formula	system	method	remark	transition-state destabilization relative to the clean surface, both energies referenced to the gas (positive = less stable) [eV]
*RuO4 → *RuO3 + *O on Ru(0001) predosed with oxygen to 9.8 atoms nm⁻²	A = 1.02 nm²	rev-vdW-DF2	this method missed its lab check on clean surfaces' barriers; the saddle has no imaginary mode on a rigid slab; the layer rearranges into a higher form than its reference, and a lower one may exist; it binds differently on the clean surface; the clean surface's value is doubtful	2.40
surface reaction CH3CH2OH(ads) + F(ads) → CH3CH2O(ads) + HF(ads) on Mo(110) bearing 10.7 preadsorbed F per nm²	A = 1.12 nm²	rev-vdW-DF2	this method missed its lab check on clean surfaces' barriers; the layer has a lower arrangement that the search missed	0.33
the reaction Ir(MeCp)(chd)* → Ir(cyclo[CH2CHCHCHCHCH])(MeCp)* + H* on Ir(111) precovered with 3.7 NH per nm²	1.61 nm² cell, chd: 1,3-cyclohexadiene	optB88-vdW//rev-vdW-DF2	the same calculation in rev-vdW-DF2 missed its lab check on clean surfaces' barriers; the barrier may be too high, as the path starts above the reactants' lowest state; the layer rearranges into a higher form than its reference, and a lower one may exist; the search may have missed a lower arrangement of the layer; it binds differently on the clean surface	1.11
RhCl(PF3)2* dissociation into RhCl(PF3)* and PF3* on Cl-precovered Rh(111) (6.4 Cl/nm²)	A = 1.57 nm²	RPBE//rev-vdW-DF2	the saddle has no imaginary mode on a rigid slab; the saddle is mainly another motion than the bond's breaking	2.85
reaction Cu(acac)2* → Cu(acac)* + acac* on Al-terminated θ-CuAl2(001) precovered with 2.7 C2H5 per nm²	1.83 nm² cell, acac: acetylacetonate	rev-vdW-DF2	this method missed its lab check on clean surfaces' barriers; the saddle has no imaginary mode on a rigid slab; the surface itself rearranges; the clean surface's value is doubtful; it binds differently on the clean surface	0.07
the reaction SiH3Br* → SiH3* + Br* on Si-terminated C54-TiSi2(111) precovered with 17.6 Si per nm²	1.36 nm² cell	r2SCAN+rVV10//rev-vdW-DF2	the same calculation in rev-vdW-DF2 missed its lab check on clean surfaces' barriers; the layer has a lower arrangement that the search missed; the surface itself rearranges; counts from the reactant's rearranged layer; the search may have missed a lower arrangement of the layer; the clean surface's value is doubtful; it binds differently on the clean surface	0.31
decomposition of adsorbed HI to H and I adatoms on Si-terminated tetragonal-phase MoSi2(112) already carrying 14.5 O adatoms per square nanometer	A = 1.24 nm²	RPBE//rev-vdW-DF2	the layer has a lower arrangement that the search missed; the surface itself rearranges; may include a further rebuilding of the surface; the clean surface's value is doubtful	-0.18